## Ta4MoSSe9 (space group Cm), As_Se (site 9 of 9), 1 out of 27
r2SCAN results
remark: doubtful: it includes the strain energy of another functional's geometry
substitution energy: 1.5 eV

## Pu4As3P (space group Pm-3m), Sb_P, 1 out of 4
r2SCAN results
substitution energy: 0.9 eV